a shorted capacitor of polar (Pca21) Hf0.5Zr0.5O2 (001) between Mo(110) electrodes, 8 cation planes thick, ordered alloy, bcc Mo strained to fit the film, abrupt single-domain model, polarization counted from cubic fluorite, with 1/2 F added for each outermost cation at its top interface, at the top electrode by RPBE on r2SCAN+rVV10 geometries (remark: the same calculation in r2SCAN+rVV10 missed its lab check; includes any change in the interface's bonding) -> ferroelectric modulation of the electron barrier height (polarisation away from minus towards the electrode) -0.34 eV
shorted FeCAP made of (111)-oriented Pca21 Hf0.5Zr0.5O2 and Ru(0001) electrodes, 6 cation planes thick, ordered alloy, hcp Ru strained to fit the film, abrupt single-domain model, polarization counted from cubic fluorite, with 1/2 O added and 1/2 H added for each outermost cation at its top interface, at the bottom electrode by TASK on r2SCAN+rVV10 geometries (remark: the same calculation in r2SCAN+rVV10 missed its lab check; includes any change in the interface's bonding) -> ferroelectric modulation of the electron barrier height (polarisation away from minus towards the electrode) -0.09 eV